Calculated properties

Calculations on cubic As3 B4 P1 (#215) with PBEsol yield a volume of 13 Å³ per atom.
Calculations on Mg4HgPbSe4Te2 (Cm) (+1.5% biaxial strain in the (010) plane) with HSE06 yield a lattice constant a of 7.731 Å, a lattice constant b of 13.54 Å, a lattice constant c of 7.127 Å, a density of 4.790 g/cm³, a mean distance to the nearest neighbour of 2.659 Å and a shortest distance from Te to its first shell of neighbours of 2.774 Å.